First-principles data

[PBEsol] wurtzite CdSe (space group P63mc), (10-10) surface, 3.7 Å film: CBM depth below vacuum = 3.87 eV [expt.: CdSe (wurtzite, P63mc): electron affinity = 4.95 eV (300 K)]
[HSE06] monoclinic In3GaSe4 (space group Pm, #6), isolated sheet, 2 layers (remark: doubtful): CBM depth below vacuum = 4.14 eV
[PW91] monoclinic GaAl3PSb3 (space group Cm, #8), (010) facet, 6.3 Å film: CBM depth below vacuum = 4.83 eV
[HSE06+D3(BJ)] orthorhombic SnGeN2 (space group Ima2, #46), (010) facet, 11.5 Å film: CBM depth below vacuum = 3.56 eV